Rb2In2As2O in #12, nitrogen-on-oxygen substitution (N_O), 1 in every 4 substituted
functional: HSE06
calculated widest band gap in the vicinity of the Fermi level: 1.155 eV
calculated occupied-unoccupied gap: 1.155 eV
total magnetic moment per cell: 1 μB
max. atomic spin moment m_s: 0.560 μB